Computed values

| crystal | symmetry | case | method | remark | result |
|---|---|---|---|---|---|
| intermetallic Ru5AuGa6 | Immm | (001)-oriented surface, thickness t = 19.1 Å | HSE | - | density of states N(E) averaged over approximately EF ± 0.2 eV 0.280 states/eV per atom |
| intermetallic Cr5Mn | - | (100) surface slab, approximately 13 Å thick, {100} in cubic notation | GGA-PBEsol | doubtful | density of states N(E) averaged over approximately EF ± 0.2 eV 0.945 states/eV per atom; spin polarization around the Fermi energy 13.61 %; largest local magnetic moment (spin contribution) 2.290 μ_B |
| calcium palladium antimonide (Ca2Pd6Sb3) | P-62m | (10-10)-oriented surface, thickness t = 13.2 Å | r²SCAN | - | density of states N(E) averaged over approximately EF ± 0.2 eV 0.399 states/eV per atom |
| intermetallic Zn3Al | R-3m | (11-20)-oriented surface, thickness t = 5.6 Å | DFT-LDA | - | density of states N(E) averaged over approximately EF ± 0.2 eV 0.339 states/eV per atom |
| Sc6As2S | C2/m | - | optPBE-vdW | - | density of states N(E) averaged over approximately EF ± 0.2 eV 1.026 states/eV per atom |
| intermetallic Nb2Pd | I4/mcm | (100)-oriented surface, thickness t = 12.6 Å | r²SCAN | - | density of states N(E) averaged over approximately EF ± 0.2 eV 1.033 states/eV per atom |
| ScNb2B4 | Immm | - | HSE | - | density of states N(E) averaged over approximately EF ± 0.2 eV 0.178 states/eV per atom |
| scandium iron telluride (Sc4FeTe) | C2/c | (001)-oriented surface, thickness t = 5.1 Å | r²SCAN | - | density of states N(E) averaged over approximately EF ± 0.2 eV 1.063 states/eV per atom |